Task: estimate the r2SCAN+SOC result for Cs2La2ZnCdTe6 (space group Amm2).
Answer: calculated band gap 1.87 eV

Q: What does r²SCAN give for beta-Ag2CdI4 (space group I-42m) ((100)-plane biaxial strain: +2.4%, cell clamped out of plane)?
A: The calculated band gap is 2.27 eV.

Q: What does HSE06 give for AgAuCdSiS4 (space group I-4)?
A: The calculated band gap is 1.65 eV.

Task: estimate the HSE06 result for VMo (space group Pm-3m).
Answer: calculated band gap 0.00 eV

Task: estimate the HSE06 result for K3CdH5 (space group I4/mcm).
Answer: calculated band gap 4.60 eV

Q: What does HSE12s give for HfTiW4 (space group F-43m)?
A: The calculated band gap is 0.00 eV.

Task: estimate the LDA result for Mg2ZnO3 (space group I4/mmm) (uniaxial strain ∥ [001]: -1.6%).
Answer: calculated band gap 2.54 eV

Task: estimate the r²SCAN result for L12 Fe3Ga.
Answer: calculated band gap 0.00 eV